DFT results

Within r²SCAN on r²SCAN+rVV10 geometries, the adsorbed product of the step Et* → CH2=CH2* + H* (earlier: Et is adsorbed alone) on pristine Mo(110) (adsorption density 0.89 nm⁻²) (remark: the product may have lower forms) is found to have a WF after adsorption of 4.25 eV.
Reacted ZnMe2 (split into CH3Zn (on Co) and CH3 (on Si)) on bare CoSi2(111), ending in a Si-Co-Si trilayer (coverage 0.91 per nm²) was studied in r²SCAN on r²SCAN+rVV10 geometries (remark: other products may be lower), where its WF after adsorption equals 5.08 eV.
Within r²SCAN on r²SCAN+rVV10 geometries, intact adsorbed C2H4 on pristine Ru(0001) (adsorption density 0.99 nm⁻²) is found to have a WF after adsorption of 4.48 eV.
Intact adsorbed ZrCp(NMe2)3 on bare Ir(111) (coverage 0.98 per nm²) was studied in r²SCAN on r²SCAN+rVV10 geometries (remark: at best metastable, as a reacted form is lower), where its WF after adsorption equals 3.38 eV.